compound & case & theory & mean net Bader charge of Zn [e] & mean net Bader charge of Sr [e] & mean net Bader charge of O [e] \\
\hline
layered hexagonal (held flat) ZnO with Sr on 4.17% of the cation sites & stress-free, one quasi-random Zn46Sr2O48 cell & r2SCAN+rVV10 & 1.30 & 1.52 & -1.31 \\